DFT results

stannic sulfide in P-3m1, 1T, (0001)[1-100] shear deformation, relaxed-stress conditions for all other components / r2SCAN+rVV10 (remark: the indices depend on the axes' setting, which may be turned 180° about c from the usual one) / distance between the Sn-S neighbours that the load stretches most (at 8% shear strain): 2.579 Å / distance between the Sn-S neighbours that the load stretches most (at 8.6% shear strain): 2.579 Å / distance between the Sn-S neighbours that the load stretches most (at 9.2% shear strain): 2.578 Å / distance between the Sn-S neighbours that the load stretches most (at 10.5% shear strain): 2.579 Å / distance between the Sn-S neighbours that the load stretches most (at 14% shear strain): 2.577 Å